Task: estimate the LDA result for AsNbO4 (P-1).
Answer: calculated Eg 2.22 eV

Q: What does PBE give for Ga3P2Sb (P3m1)?
A: The lowest optical-branch frequency at the BZ center (negative for an imaginary mode) is 46.38 cm⁻¹.